Calculated properties

- Co2AuSn4 (R-3m): DFT (PBEsol) volume 19.0 Å3/atom
- Sr3CaFe4O12 (P4/mmm, no. 123), Zn_Fe, on 1 of 8 sublattice sites: DFT (PBEsol) (remark: doubtful) substitution energy 1.36 eV